With GW (G₀W₀@HSE06), we obtain for manganese(III) fluoride (MnF₃) (C2/c, no. 15) a calculated band gap Eg of 4.13 eV.

Calculations on Ba₂ZnPaO₆ (Fm3̄m, no. 225) with HSE06 hybrid DFT yield a calculated band gap Eg of 0.00 eV.

Calculations on SrVSiO₅ (C2/c, no. 15) with HSE06 hybrid DFT yield a calculated band gap Eg of 2.36 eV.

With HSE06 hybrid DFT, we obtain for C₁₂H₁₃CuN₃O₆ (P1̄, no. 2) a calculated band gap Eg of 2.37 eV.